Simulation summary

| crystal | space group | case | experiment | method | remark | result |
|---|---|---|---|---|---|---|
| wurtzite-kesterite Ag₂ZnSiS₄ | - | - | optical gap 3.28 eV | HSE06 | - | calculated minimum direct band gap 3.083 eV; hole eff. mass (directional harmonic avg.) 0.863 m0 |
| orthorhombic FePd₃Pt₅ | Imm2 | moments aligned ferromagnetically | - | r2SCAN | - | V/N 14.9 A^3/atom |
| trigonal SrY₂S₃ | P3̄m1 | P3̄m1 ordering, 17% unlike pairs | - | HSE06 | doubtful: it includes the strain energy of another functional's geometry | E_form -2.20 eV/atom |
| monoclinic MnHgF₂ | C2/m | - | - | PBEsol | - | V/N 18.7 A^3/atom |